{"compound": "LuWO5", "space_group": "C2/c", "method": "r2SCAN+U", "ρ [g/cc]": 5.78, "energy relative to the most stable decomposition products [meV/atom]": 234}